Calculated properties

Q: What does r2SCAN give for InRu<sub>2</sub>Sn in #123?
A: The room-temperature resistivity is 6.1 μΩ·cm.

Task: estimate the PBEsol result for CNbRuV in #187.
Answer: room-temperature resistivity 46.1 μΩ·cm

Task: estimate the PBEsol result for CuNiSc in #63.
Answer: room-temperature resistivity 24.2 μΩ·cm

Q: What does PBEsol give for AlNTi<sub>3</sub> in #127 (on the lattice of Ti3GaN) (remark: doubtful)?
A: The room-temperature resistivity is 86.0 μΩ·cm.

Q: What does PBEsol give for Heusler Cu<sub>2</sub>InTi?
A: The room-temperature resistivity is 18.8 μΩ·cm.

Task: estimate the PBEsol result for AlNb<sub>3</sub>W<sub>2</sub> in #123.
Answer: room-temperature resistivity 26.1 μΩ·cm

Q: What does PBEsol give for ZrVB4 in P6/mmm (2 + 2 superlattice)?
A: The room-temperature resistivity is 12.1 μΩ·cm.

Task: estimate the r2SCAN result for CCdTi<sub>2</sub> in #194.
Answer: room-temperature resistivity 16.1 μΩ·cm

Task: estimate the r2SCAN result for BHf<sub>2</sub>Te in #166.
Answer: room-temperature resistivity 29.3 μΩ·cm

Task: estimate the r2SCAN result for Au2Sb in P63/mmc.
Answer: room-temperature resistivity 17.3 μΩ·cm

Q: What does PBEsol give for Al<sub>3</sub>Ir<sub>2</sub>Rh in #123 (on the lattice of RhNi2Al3)?
A: The room-temperature resistivity is 4.2 μΩ·cm.

Q: What does PBEsol give for CuNi<sub>2</sub>Zr in #139?
A: The room-temperature resistivity is 13.1 μΩ·cm.

Q: What does PBEsol give for AlCu<sub>6</sub>Zr in #123 (on the lattice of ZrNi6Al)?
A: The room-temperature resistivity is 36.3 μΩ·cm.

Q: What does r2SCAN give for BaCuSrZn in #160 (on the lattice of BaSrPtZn)?
A: The room-temperature resistivity is 37.7 μΩ·cm.

Task: estimate the r2SCAN result for Rh2Cu in I4/mmm.
Answer: room-temperature resistivity 14.4 μΩ·cm

Q: What does PBEsol give for MoNiRu<sub>2</sub> in #187 (at 1.5 GPa)?
A: The room-temperature resistivity is 24.1 μΩ·cm.

Task: estimate the PBEsol result for C<sub>3</sub>OV<sub>4</sub> in #65.
Answer: room-temperature resistivity 33.7 μΩ·cm

Q: What does PBEsol give for Al2CuPtRu2 in C2?
A: The room-temperature resistivity is 30.1 μΩ·cm.

Q: What does PBEsol give for IrLaNaSr<sub>2</sub> in #123 (on the lattice of Sr2CaLaIr)?
A: The room-temperature resistivity is 36.0 μΩ·cm.

Q: What does r2SCAN give for Al<sub>4</sub>CuRu in #166?
A: The room-temperature resistivity is 18.8 μΩ·cm.

Task: estimate the r2SCAN result for Lu<sub>2</sub>SeSi in #166.
Answer: room-temperature resistivity 27.6 μΩ·cm

Q: What does PBEsol give for Al<sub>3</sub>CuSn<sub>2</sub>Y<sub>3</sub> in #189?
A: The room-temperature resistivity is 30.6 μΩ·cm.

Q: What does r2SCAN give for Co<sub>2</sub>GeNiSi in #187 (at 12 GPa)?
A: The room-temperature resistivity is 14.5 μΩ·cm.

Task: estimate the PBEsol result for Al<sub>4</sub>ScV<sub>2</sub> in #139.
Answer: room-temperature resistivity 23.2 μΩ·cm

Task: estimate the r2SCAN result for C<sub>2</sub>TaZr<sub>2</sub> in #15.
Answer: room-temperature resistivity 25.3 μΩ·cm

Task: estimate the PBEsol result for Ru<sub>2</sub>Si in #225.
Answer: room-temperature resistivity 20.2 μΩ·cm

Q: What does r2SCAN give for C<sub>3</sub>Nb<sub>2</sub>Ta in #71?
A: The room-temperature resistivity is 23.7 μΩ·cm.

Task: estimate the r2SCAN result for AgTi in #187 (3 + 3 superlattice).
Answer: room-temperature resistivity 70.9 μΩ·cm

Q: What does PBEsol give for Ta2Mo in C2/m (remark: doubtful: it relaxed to a cell whose proportions differ from the given one's by over 8%)?
A: The room-temperature resistivity is 10.3 μΩ·cm.

Q: What does r2SCAN give for AsLu3S2 in P-3m1?
A: The room-temperature resistivity is 26.2 μΩ·cm.

Task: estimate the PBEsol result for MnP-type NiSi in Pnma.
Answer: room-temperature resistivity 8.6 μΩ·cm
Experiment gives it a resistivity of 10.5 μΩ cm (298 K).

Task: estimate the PBEsol result for HfNb<sub>2</sub>Pt in #131.
Answer: room-temperature resistivity 44.2 μΩ·cm